First-principles data

compound & symmetry & case & method & remark & result \\
\hline
rhombohedral InGaZnO$_4$ (R3m) with H substituting for 2.78% of the O (1.4×10²¹ dopants per cm³) & - & crystal with Ga and Zn in separate layers, periodic array of neutral dopants, site beside 1 Ga and 3 Zn, at the undoped r2SCAN lattice, site symmetry m, no spin-orbit coupling & LAK on r2SCAN geometries & not checked against measurements & zone-folding-corrected Fermi velocity ratio v$_F$(doped)/v$_F$(undoped band) 0.90; band-unfolding weight on the Fermi surface 90 %; H band character at E$_F$ 0.6 %; fraction of the band on the replaced host atom prior to doping, at the Fermi surface 1.2 % \\
surface reaction CH$_2$CH_ads → CH$_2$_ads + CH_ads at the Al/Co-terminated (110) surface of CoAl & - & - & harmonic transition-state theory on optB88-vdW//rev-vdW-DF2 & the same calculation in rev-vdW-DF2 missed its lab check on barriers & decadic logarithm of the forward rate coefficient in s⁻¹ at 200 °C 0.7; decadic logarithm of the forward rate coefficient in s⁻¹ at 300 °C 2.9; decadic logarithm of the forward rate coefficient in s⁻¹ at 400 °C 4.5; common logarithm of the rate constant of the back reaction in s⁻¹ per site, at 300 °C and unit coverages 3.4 \\
Cu adatom on a pseudomorphic monolayer of Rh on Cu(111) & - & - & r2SCAN+rVV10 & this method missed its lab check on metal adatoms; the slab's magnetism may be an artefact; the added element's arrangement is assumed & atomic adsorption energy with respect to the isolated atom (negative means binding) -3.227 eV \\
CH$_3$NC(CH$_3$)NCH adsorbed on Ru/Si-terminated CsCl-type RuSi(110) & - & - & rev-vdW-DF2 & - & smallest bond length between C of the adsorbate and Ru of the surface 2.09 Å; smallest bond length between N of the adsorbate and Si of the surface 1.83 Å; smallest bond length between N of the adsorbate and Ru of the surface 2.17 Å; longest carbon-nitrogen bond length in the adsorbate 1.46 Å; C-C bond length of the adsorbed species 1.50 Å \\
diamond cubic silicon & Fd$\bar{3}$m, #227 & Ge–vacancy complex (Ge$_\text{Si}$–V$_\text{Si}$), in its lowest form at each charge & HSE06 & the spin is unsure; it may have changed its form; a charge isn't stable at this strain & charge transition level ε(+1/0) relative to the VBM at -2% biaxial strain in the (001) plane, most favorable defect orientation -0.360 eV \\
substitutional Al on Ni sites at the NiAl(110)/3C-SiC(111) interface (Si-terminated SiC) & - & one antisite atom per 1.16 nm², matched at 10:14 surface cells, rotated by 10.9°, SiC strained by 1.4% and -0.6% & r2SCAN & this method missed its lab check; an idealized interface, with no sites tried inside the SiC; a lower, rearranged form isn't counted; a lower, rearranged form on a fracture surface isn't counted; includes a transfer of charge that parted faces wouldn't have & Rice–Wang strengthening energy per antisite atom on the SiC fracture surface (positive if strengthening, negative if embrittling) -0.31 eV; ΔW$_{sep}$, antisite on the SiC fracture surface, per unit area -0.04 J/m² \\
removal of one chlorine atom from an isolated POCl$_2$ molecule to leave POCl & - & - & ωB97M-V//ωB97X-D3(BJ) & not checked against measurements & energy required to break the bond at T = 0 K 1.56 eV \\
the reaction COOH* → CO2* + H* on Si-terminated TaSi2(10-12) & - & - & harmonic transition-state theory on RPBE//rev-vdW-DF2 & the surface itself rearranges & common logarithm of the rate constant of the back reaction in s⁻¹ per site, at 300 °C and unit coverages 7.7 \\